Calculated properties

## RbAgSbCl6 (P312)
r2SCAN+rVV10 results
d<sub>NN</sub>(Sb–Cl): 2.53 Å
d<sub>NN</sub>(Ag–Cl): 2.73 Å
d<sub>NN</sub>(Rb–Cl): 3.23 Å

## Ca<sub>2</sub>IrPtSn<sub>4</sub> (Amm2)
DFT-r2SCAN results
d<sub>NN</sub>(Ir–Sn): 2.74 Å
d<sub>NN</sub>(Pt–Sn): 2.78 Å
d<sub>NN</sub>(Ca–Ir): 3.04 Å
d<sub>NN</sub>(Ca–Pt): 3.04 Å

## Y<sub>3</sub>Mn<sub>2</sub>Co<sub>7</sub> (R-3m)
DFT-r2SCAN results
NN Co–Co separation: 2.45 Å
d<sub>NN</sub>(Mn–Co): 2.50 Å
d<sub>NN</sub>(Y–Co): 2.90 Å
d<sub>NN</sub>(Y–Mn): 2.97 Å

## Pd<sub>4</sub>PtAu<sub>3</sub> (I4/mmm)
DFT-r2SCAN results
d<sub>NN</sub>(Pd–Au): 2.79 Å
d<sub>NN</sub>(Pd–Pt): 2.79 Å
NN Au–Au separation: 2.83 Å